amorphous InGaZnO4, O atom (bonded to 1 Ga and 3 Zn; 3.77 Å from the defect) at interstitial H (charge -1; as a hydroxyl; nearest metals In at 2.6 Å, Zn at 2.6 Å, Ga at 2.7 Å, Ga at 2.8 Å and In at 3.0 Å) / r2SCAN (remark: such values missed their lab check; a learned potential made the glass; metals trap two of the electrons, and in HSE06 such forms are almost never as stable as charge +1; includes a lasting rearrangement of the glass) / quadrupole coupling C_Q of ¹⁷O -3.90 MHz / field-gradient asymmetry η 0.62